We ran rev-vdW-DF2 on the band of the symmetric Ru-C stretch of C bonded to O and Ru (mixed with the skeletal bend at CH bonded to two C and Ru; skeletal bend at C bonded to O and Ru; one mode per cell) at the reacting site after the step Ru(chd)(CO)3 → Ru(chd)(CO)2* + CO (chd = 1,3-cyclohexadiene) on α-cristobalite SiO2(101) with 4.9 single silanols per nm² (1.6 nm² cell) (remark: such values missed their lab check in r2SCAN+rVV10; the product may have lower forms) and found that its vibrational frequency in the harmonic approximation is 508 cm-1.